First-principles data

| Formula | System | Method | Remark | Activation barrier (from the adsorbed state) [eV] | Transition-state energy (relative to the separated reactants) [eV] | Reverse barrier [eV] |
|---|---|---|---|---|---|---|
| single-silanol-terminated (101) surface of α-cristobalite SiO2 with a hydroxyl density of 4.9 nm⁻² | etch step (*NH)(*O)2SiF + HCl(g) → (*NH)(*O)SiClF + *OH (HCl breaking the Si-O back bond; NH in place of one of the site's O neighbours), 1.63 nm² slab model | r2SCAN+rVV10 | this method missed its lab check on barriers | 1.50 | 1.14 | 0.38 |